Crystal  Space group  Functional  Volume [Å³/atom]
BaSrZn  P4/nmm, #129  vdW-DF-cx  37.7